Simulation summary

lithium fluoride [Fm-3m], brittle cleavage parallel to the (111) crystallographic plane, cleaved between atomic layers 1.15 Å apart, one surface Li-terminated and the other F-terminated
functional: PBEsol on rescaled r²SCAN geometries
remark: not checked against measurements; may be of another magnetic state; may depend on the slab's thickness
unrelaxed cleavage energy (total for both faces): 9.40 J/m^2

copper dialuminide [I4/mcm], brittle cleavage parallel to the (100) crystallographic plane, C16 structure, split-layer cut (one plane's atoms distributed over both sides), symmetric Al termination
functional: RPBE on rescaled r²SCAN geometries
remark: not checked against measurements; this cut was chosen for its relaxed work, and a flat one may break fewer bonds
unrelaxed cleavage energy (total for both faces): 2.70 J/m^2
rigid-block cohesive strength estimated at the separation of maximum traction in r2SCAN: 16.0 GPa